First-principles data

Crystal	Theory	Remark	Activation energy E_a (reference: reactants adsorbed separately) [eV]
the reaction MoO2F2* + BH2* → MoO2F* + BH2F* on Mo(110)	RPBE//rev-vdW-DF2	the saddle is only one stage's, and another may be higher; DFT didn't follow the whole path	0.87
the reaction CH3C(CH2)C(CH2)(CH3)O* + O* → CH3C(CH)C(CH2)(CH3)O* + OH* on Ru(0001)	rev-vdW-DF2	this method missed its lab check	1.55